r²SCAN predicts that tetragonal LiAu₂Sb₂ (I4/mmm, #139) has a mean density of states in a window of roughly ±0.2 eV centred on E_F of 0.232 states/eV per atom.

r2SCAN+D3(BJ)-ATM gives trigonal NbV₂O₆ (P3̄m1, #164) (remark: doubtful: the average over energy may be far from the value at the Fermi level itself, and can even change the other way) a mean density of states in a window of roughly ±0.2 eV centred on E_F of 0.577 states/eV per atom.

vdW-DF-C09 gives monoclinic Co₂Ag₂In₃Al₃ (Pm, #6) (under biaxial strain of -4.5% in the (001) plane) a mean density of states in a window of roughly ±0.2 eV centred on E_F of 0.422 states/eV per atom and a mean in-plane stress σ_∥ (positive = tensile) of -4.841 GPa.

rev-vdW-DF2 predicts that tetragonal ZnCuO₂ (P4mm, #99) (cell parameters taken from ZnSnO₂) (remark: doubtful) has a mean density of states in a window of roughly ±0.2 eV centred on E_F of 0.264 states/eV per atom.

GGA-PBEsol gives rhombohedral SnTiN₂ (R3̄m, #166) (at 10 GPa) a mean density of states in a window of roughly ±0.2 eV centred on E_F of 0.173 states/eV per atom and an average band velocity magnitude at E_F of 2.766 10⁵ m/s.

GGA-PBEsol gives W4Mo3 (Fmm2) a mean density of states in a window of roughly ±0.2 eV centred on E_F of 0.507 states/eV per atom.

revPBE gives PtPd (Pm-3m) a mean density of states in a window of roughly ±0.2 eV centred on E_F of 1.261 states/eV per atom and an average band velocity magnitude at E_F of 4.621 10⁵ m/s.

GGA-PBEsol gives BaSrTa2O6 (Imm2) (on the lattice of BaSrRu2O6) a mean density of states in a window of roughly ±0.2 eV centred on E_F of 0.197 states/eV per atom.

GFN1-xTB (tight binding) gives beta-tin Si (I41/amd) (+2% biaxial strain in the (001) plane) a mean density of states in a window of roughly ±0.2 eV centred on E_F of 0.538 states/eV per atom, an average band velocity magnitude at E_F of 8.089 10⁵ m/s, an E_strained − E_unstrained of 4.065 meV per atom and a mean in-plane stress σ_∥ (positive = tensile) of 2.042 GPa.

GGA-PBEsol predicts that hexagonal TiAl (P6̄m2, #187) has a mean density of states in a window of roughly ±0.2 eV centred on E_F of 1.284 states/eV per atom and an average band velocity magnitude at E_F of 2.908 10⁵ m/s.

GGA-PBEsol gives Heusler TbAu₂In a mean density of states in a window of roughly ±0.2 eV centred on E_F of 2.104 states/eV per atom, an average band velocity magnitude at E_F of 1.739 10⁵ m/s, a spin polarisation of the electronic states near the Fermi level of -79.48 % and a maximum site-projected spin moment of 5.747 Bohr magnetons.

r²SCAN predicts that cubic Ni₃Pd (Fm3̄m, #225) has a mean density of states in a window of roughly ±0.2 eV centred on E_F of 1.026 states/eV per atom, an average band velocity magnitude at E_F of 3.606 10⁵ m/s, a spin polarisation of the electronic states near the Fermi level of -72.71 % and a maximum site-projected spin moment of 0.813 Bohr magnetons.

PW91 gives hexagonal LiMgPt₄ (P6̄, #174) a mean density of states in a window of roughly ±0.2 eV centred on E_F of 0.457 states/eV per atom.

GGA-PBE predicts that orthorhombic Mn₂Fe₃Co₃ (Pmm2, #25) (+2.4% strain applied along the [100] axis) (remark: doubtful) has a mean density of states in a window of roughly ±0.2 eV centred on E_F of 1.216 states/eV per atom, a spin polarisation of the electronic states near the Fermi level of 18.10 % and a maximum site-projected spin moment of 1.752 Bohr magnetons.

LDA (VWN) gives beta-Bi₂Pd (-2.4% strain applied along the [110] axis) a mean density of states in a window of roughly ±0.2 eV centred on E_F of 0.403 states/eV per atom and an average band velocity magnitude at E_F of 8.941 10⁵ m/s.

r²SCAN gives trigonal CuIr₃Ni₂ (P3m1, #156) a mean density of states in a window of roughly ±0.2 eV centred on E_F of 0.860 states/eV per atom, a spin polarisation of the electronic states near the Fermi level of -9.59 % and a maximum site-projected spin moment of 0.925 Bohr magnetons.

GGA-PBEsol gives monoclinic Ti₂PdNiSi₄ (Pm, #6) a mean density of states in a window of roughly ±0.2 eV centred on E_F of 0.456 states/eV per atom.

vdW-DF2 predicts that tetragonal Sn₂GeC (P4̄m2, #115) has a mean density of states in a window of roughly ±0.2 eV centred on E_F of 0.252 states/eV per atom, an average band velocity magnitude at E_F of 3.867 10⁵ m/s, a G_H of 26.40 GPa, an E_Hill of 66.11 GPa, a C11 of 77.28 GPa and a C12 of 30.89 GPa.

DFT-LDA predicts that tetragonal MnFeAl₂Sn₂ (P4̄m2, #115) (-3.6% equibiaxial strain in (001), other strain components zero) has a mean density of states in a window of roughly ±0.2 eV centred on E_F of 0.745 states/eV per atom, a spin polarisation of the electronic states near the Fermi level of -61.70 % and a maximum site-projected spin moment of 1.783 Bohr magnetons.

revTPSS predicts that orthorhombic WMoN₂ (Pmm2, #25) (+2% strain applied along the [100] axis) (remark: doubtful: the average over energy may be far from the value at the Fermi level itself, and can even change the other way) has a mean density of states in a window of roughly ±0.2 eV centred on E_F of 0.536 states/eV per atom.

vdW-DF-cx predicts that trigonal WVSeTe₃ (P3m1, #156) (cell parameters taken from WMoSeTe₃) (remark: doubtful) has a mean density of states in a window of roughly ±0.2 eV centred on E_F of 0.285 states/eV per atom and a spin polarisation of the electronic states near the Fermi level of -42.12 %.

GGA-PBE predicts that Ga2NSb (R3m) (on the lattice of Ga2NAs) has a mean density of states in a window of roughly ±0.2 eV centred on E_F of 0.263 states/eV per atom and an average band velocity magnitude at E_F of 5.388 10⁵ m/s.

In experiments on Mn (α, I-43m), the Young's modulus is 198 GPa (polycrystal, 298 K, annealed). In experiments on Mn (α, complex cubic, I-43m), the shear modulus is 77.6 GPa. GGA-PBE gives cubic Mn (Im3̄m, #229) (remark: not the ground state) a mean density of states in a window of roughly ±0.2 eV centred on E_F of 2.019 states/eV per atom, an average band velocity magnitude at E_F of 2.611 10⁵ m/s, a spin polarisation of the electronic states near the Fermi level of 55.61 %, a G_H of 52.33 GPa, an E_Hill of 146.6 GPa and a C11 of 254.8 GPa.

GGA-PBEsol gives Pt3Ge2 (Cmcm) a mean density of states in a window of roughly ±0.2 eV centred on E_F of 0.399 states/eV per atom.

rSCAN gives monoclinic NiAl₅ (C2/m, #12) a mean density of states in a window of roughly ±0.2 eV centred on E_F of 0.363 states/eV per atom.

GGA-PBEsol gives hexagonal SiGe (P6₃/mmc, #194) a mean density of states in a window of roughly ±0.2 eV centred on E_F of 0.364 states/eV per atom, a G_H of 27.72 GPa, an E_Hill of 74.75 GPa and a structural energy difference relative to the P3m1 form of 242.8 meV per atom.

optB86b-vdW gives half-Heusler MgCuBi a mean density of states in a window of roughly ±0.2 eV centred on E_F of 0.191 states/eV per atom and an average band velocity magnitude at E_F of 7.956 10⁵ m/s.

GGA-PBEsol predicts that monoclinic Ni₃Cu₃Sn₂ (Pm, #6) has a mean density of states in a window of roughly ±0.2 eV centred on E_F of 0.481 states/eV per atom.

r²SCAN predicts that trigonal Zr₃TaAl₂C₂ (P3m1, #156) (-1.5% strain applied along the [0001] axis) has a mean density of states in a window of roughly ±0.2 eV centred on E_F of 0.340 states/eV per atom, an E_strained − E_unstrained of 2.380 meV per atom and an applied uniaxial stress (σ > 0 for tension) of -3.133 GPa.

GGA-PBEsol predicts that AgCuPdSn (F-43m) (on the lattice of AgCuNiSn) has a mean density of states in a window of roughly ±0.2 eV centred on E_F of 0.295 states/eV per atom and an average band velocity magnitude at E_F of 11.14 10⁵ m/s.

TPSS gives cubic ErAs (Fm3̄m, #225) (remark: not the ground state) a mean density of states in a window of roughly ±0.2 eV centred on E_F of 3.345 states/eV per atom, an average band velocity magnitude at E_F of 0.512 10⁵ m/s, a spin polarisation of the electronic states near the Fermi level of -95.35 % and a maximum site-projected spin moment of 2.687 Bohr magnetons.

rSCAN predicts that Sc2ZrAs2S2 (Pmmm) (-3% biaxial strain in the (010) plane) has a mean density of states in a window of roughly ±0.2 eV centred on E_F of 0.350 states/eV per atom.